Calculated properties

PdNi₃Ti₂ZrAs₄ in Pm | DFT (r2SCAN) | states at the Fermi level per eV per atom of its element (Zr 4d): 0.25 | states at the Fermi level per eV per atom of its element (Ti 3d): 0.43 | states at the Fermi level per eV per atom of its element (Ni 3d): 0.18 | states at the Fermi level per eV per atom of its element (Pd 4d): 0.080 | states at the Fermi level per eV per atom of its element (As 4s): 0.005 | states at the Fermi level per eV per atom of its element (As 4p): 0.063
NiMgLa in Pmma | DFT (r2SCAN) | nearest neighbours (Ni–Ni): 2.60 Å | nearest neighbours (Mg–Ni): 2.63 Å | nearest neighbours (La–Ni): 2.94 Å
V3Cr7 in C2/m | DFT (r2SCAN) | volume: 12.8 Å³ per atom
Hf₄PTe₅ in C2/m | r²SCAN+rVV10 | electrons per atom (filled shells, Hf 5d): 3.1 | band centre from the Fermi level (filled shells, Hf 5d): -3.10 eV | electrons per atom (filled shells, P 3p): 3.7 | band centre from the Fermi level (filled shells, P 3p): -4.64 eV | electrons per atom (filled shells, Te 5s): 1.7 | band centre from the Fermi level (filled shells, Te 5s): -11.39 eV
Cu2TeBr6 in R-3 | r²SCAN+rVV10 shifted to the HSE06 gap | refractive index at 589 nm (across c): 3.32 | refractive index at 589 nm (along c): 2.73
ZnSc₃O in C2/m | DFT (r2SCAN) | field gradient Vzz (O): 3.56 ×10²¹ V/m² | field gradient's asymmetry (O): 0.23 | quadrupole coupling size (O): 2.21 MHz | highest NQR line (O): 0.655 MHz
Co₆FeMn₅ in Cmmm | DFT (r2SCAN) | log moment slope with log volume: 0.27 | hydrostatic bulk modulus: 207 GPa
CaPdAs in Pnma | DFT (r2SCAN) | volume: 19.7 Å³ per atom
GaAu₆Cu₅ in Immm | DFT (r2SCAN) | mean Bader charge (Cu): 0.36 e | mean Bader charge (Au): -0.43 e | mean Bader charge (Ga): 0.74 e
AuNb₃Ta₃ in P1̄ | DFT (r2SCAN) | plasma frequency: 2.80 eV | rms Fermi velocity: 2.49 ×10⁵ m/s | resistivity times mean free path: 17.1 ×10⁻¹⁶ Ω m² | lowest plasma frequency: 2.53 eV | highest plasma frequency: 2.98 eV | resistivity times mean free path along best axis: 15.5 ×10⁻¹⁶ Ω m²
Pd₂YCa in P4/mmm | DFT (r2SCAN) | reflectance (450 nm): 38 % | reflectance (550 nm): 57 % | reflectance (633 nm): 70 % | reflectance (650 nm): 72 %
C4H7NO4 in P21 | r²SCAN+rVV10 | mean Bader basin volume (C): 6.1 Å³ | mean Bader basin volume (H): 3.5 Å³ | mean Bader basin volume (O): 16.4 Å³ | mean Bader basin volume (N): 12.0 Å³
Ga₇Au₄Mg₃ in C2/m | DFT (r2SCAN) | width of hyperbolic range: 0.00 eV | mean interband ε2 from 800 to 2500 nm: 69
VCuP₂S₆ in P1 | r²SCAN+rVV10 | other spins edge below the valence band top: 0.46 eV | other spins edge above the conduction band bottom: 0.99 eV
Ag₃Sr₂ in Cmcm | DFT (r2SCAN) | states at the Fermi level: 0.46 per eV per atom
Ga₂CuPd₆ in P4₂/mnm | DFT (r2SCAN) | plasma frequency: 5.37 eV | rms Fermi velocity: 6.28 ×10⁵ m/s | resistivity times mean free path: 11.5 ×10⁻¹⁶ Ω m² | lowest plasma frequency: 5.01 eV | highest plasma frequency: 5.55 eV | resistivity times mean free path along best axis: 11.1 ×10⁻¹⁶ Ω m²
GaMnTi in P6₃/mmc | DFT (r2SCAN) | plasma frequency: 3.68 eV | rms Fermi velocity: 4.74 ×10⁵ m/s | resistivity times mean free path: 19.1 ×10⁻¹⁶ Ω m² | lowest plasma frequency: 3.13 eV | highest plasma frequency: 4.59 eV | resistivity times mean free path along best axis: 13.9 ×10⁻¹⁶ Ω m²
Ba2Pd4InBi3 in P-4m2 | r²SCAN+rVV10 | density: 9.39 g/cm³
CaPdCd2 in Pnma | DFT (r2SCAN) | resistivity times mean free path along worst axis: 19.6 ×10⁻¹⁶ Ω m²
PdCo₂Zr₃ in P4/mmm | DFT (r2SCAN) | mean Bader basin volume (Zr): 14.6 Å³ | mean Bader basin volume (Co): 18.6 Å³ | mean Bader basin volume (Pd): 22.2 Å³
C₇NClF₄ in Pca2₁ | r²SCAN+rVV10 | electron effective mass: 3.90 electron masses
CoCa₂Si in R3m | r²SCAN+rVV10 | plasma frequency: 3.09 eV | rms Fermi velocity: 3.36 ×10⁵ m/s | resistivity times mean free path: 18.9 ×10⁻¹⁶ Ω m² | lowest plasma frequency: 1.98 eV | highest plasma frequency: 3.51 eV | resistivity times mean free path along best axis: 15.1 ×10⁻¹⁶ Ω m²
BaAgBi in P-6m2 | hybrid DFT (HSE06) | calculated band gap with spin-orbit coupling: 0.00 eV
Fe₄SrGe₆ in I4̄2m | DFT (r2SCAN) | field gradient Vzz (Sr): 5.99 ×10²¹ V/m² | field gradient's asymmetry (Sr): 0.21 | quadrupole coupling size (Sr): 44.2 MHz | highest NQR line (Sr): 7.34 MHz | field gradient Vzz (Fe): -4.69 ×10²¹ V/m² | field gradient's asymmetry (Fe): 0.55